Simulation summary

Within r²SCAN with a full core hole, an O atom (neighbours In at 2.07 Å (which has 5 O), In at 2.12 Å (6 O), In at 2.14 Å (6 O)) in amorphous In-Ga-Zn oxide (In:Ga:Zn = 10:1:1) (defect-free, quenched sample 7, 1 eV broadening, energy scale calibrated to ZnO's measured peak) (remark: not checked against measurements; a learned potential made the glass) is found to have an O K-edge XAS peak cross-section (1st of 5 peaks) of 0.89 Mb, a σ_abs at O K-edge peak 2 of 5 of 0.77 Mb, an O K-edge absorption cross section at the 3rd of 5 peaks of 0.68 Mb, an O K-edge NEXAFS peak height (absolute cross section, 4th of 5 peaks) of 0.42 Mb and an O K-edge NEXAFS peak height (absolute cross section, 5th of 5 peaks) of 0.42 Mb.
Within HSE06-D3(BJ)//r²SCAN+rVV10, the etch step *Ga + *SbH2 + HCl(g) → *Ga-Cl + SbH3(g) (HCl turning SbH2 into SbH3; once the site has reacted with 2 HCl) on pristine GaSb(110) (in-plane cell area of 1.58 nm²) (remark: not checked against measurements; a better way to the gas may need less; a higher saddle may lie on the way; the saddle covers only a later part of the step) is found to have an overall reaction barrier, taken as the greatest climb from any state to a later one on the energy profile including desorption of 1.76 eV.
The reaction Si-O + CH3OH → Si-OCH3 + H-O of one molecule with one Si-O bond in amorphous carbon-doped silicon oxide (SiCOH) with a methyl/Si molar ratio of unity (represented by Si22C22O33H66) (one bond chosen as representative, 1.63 Å long, coordination 3 O + 1 C at the attacked Si and 2 Si at the leaving O, angle at that O 148°) was studied in r²SCAN on r²SCAN+rVV10 geometries (remark: not checked against measurements; the glass is a bond-switching model), where its relative energy ΔE of the reactant complex (free gas + empty glass = 0) equals -0.03 eV.
Within r²SCAN+rVV10, a Si dangling bond backed by C_2O in the interface region of SiO2 on the 3C-SiC(001) substrate (0.7 Å into the 3C-SiC from interface 1, total charge 0, reaction: Si• + H2 → Si-H + H) (remark: one path at one site in one model; the same calculation in HSE06 missed its lab check) is found to have an Ea,fwd of 0.69 eV.
The etch step *WF5 + *F → WF6(g) (the W is an adatom, and takes F from the terrace) on W(110) with 3.5 F per nm² on its terrace (1.13 nm² cell) was studied in r²SCAN+rVV10, where its zero-point correction to the reaction energy to the separated products equals 0.02 eV.
An ordered monolayer of the amine C10H6F17N (R-NH2 → RNH2*, R = 1H,1H,2H,2H-perfluorodecyl) on Ag(111) (clean surface) (3.47 molecules/nm², 1 per cell) was studied in rev-vdW-DF2 (remark: not checked against measurements), where its energy change per molecule on reaction of the gas with the uncoated surface (negative if energy is released) equals -1.20 eV, its areal reaction energy ΔE/A (uncoated surface and gas as reference, ΔE < 0 favorable) equals -4.2 eV/nm² and its substrate work function before coating equals 4.76 eV.
polar orthorhombic (Pca21) Hf0.5Zr0.5O2 ((101) film, in-plane biaxial strain 0%, a single quasi-random Hf16Zr16O64 configuration) was studied in r²SCAN+rVV10, where its mean biaxial stress (tension positive) equals -0.1 GPa.
Within optB86b-vdW on r²SCAN geometries, dissolved In in vanadium nitride (No. 187) (element-rich limits at μi = μi(pure element) or where a vacancy formation energy reaches zero, other compounds neglected) (remark: not checked against measurements; a structure wasn't relaxed in its final electronic state) is found to have an activation energy for interstitial diffusion at equilibrium under V-rich conditions, referenced to the most stable site of 10.59 eV and an activation energy for interstitial diffusion at equilibrium under N-rich conditions, referenced to the most stable site of 13.33 eV.